Calculated properties

We ran rMS-RPBEl on substitutional lithium on the aluminum site in NiAs-type aluminum arsenide (substituted fraction x = 1/18) (remark: doubtful) and found that its N(E) within ~0.4 eV of E$_{F}$ is 0.308 states/eV per atom.
When Sn$_{2}$Ge$_{3}$Se$_{2}$Te$_{3}$ [R3m, no. 160] is calculated with PBEsol, the isotropic shear modulus μ (Hill approximation) is 17.69 GPa, the E$_{VRH}$ is 46.81 GPa, the elastic stiffness constant C$_{11}$ is 95.73 GPa, the elastic stiffness constant C$_{12}$ is 22.23 GPa and the elastic stiffness constant C$_{13}$ is 29.19 GPa.
We ran r2SCAN on a (100)-oriented surface of Cd$_{2}$Hg$_{3}$Te$_{5}$ [Imm2, no. 44] (6.9 Å thick film) and found that its ionization energy is 5.2 eV.
When a (11$\bar{2}$0)-oriented surface of Co$_{5}$Pd$_{3}$ [P3m1, no. 156] (3.9 Å thick film) is calculated with HSE06 (remark: doubtful: the run may have ended in a false, metastable or unconverged electronic or spin state), the work function φ is 4.4 eV.
When CoNi [P-3m1] is calculated with EAM (force field), the mean atomic volume is 11 Å^3/atom.
When TiV5Mo2 [I4/mmm] is calculated with HISS, the N(E) within ~0.4 eV of E$_{F}$ is 0.982 states/eV per atom.
When InYGa [P$\bar{6}$2m, no. 189] is calculated with WC, the calculated electronic band gap is 0.0 eV.
We ran r2SCAN on CaPdPtAu$_{4}$ [I$\bar{4}$m2, no. 119] and found that its enthalpy of formation is -0.4 eV/atom.
We ran HSEsol on a (001) slab of ZrNb$_{2}$Mo$_{2}$ (slab thickness of about 9 Å, indexed in the ordered cell, Mo atoms nearest the surface replaced with Cr) and found that its magnetization M is 0.6 Bohr magnetons per atom.
When In6GaP4As3 [P1] is calculated with r2SCAN, the a-axis length is 4.183 Å, the lattice constant b is 5.928 Å and the cell length c is 15.13 Å.
When substitutional chlorine on the boron site in Hf$_{2}$Ru$_{6}$B [Fm$\bar{3}$m, no. 225] (substituted fraction x = 1/4) is calculated with MACE-MPA-0 (machine-learned potential), the substitution energy is 3.7 eV.
We ran PBEsol on a (010)-oriented surface of LaYNiCu [Amm2, no. 38] (3.8 Å thick film) and found that its work function φ is 2.7 eV.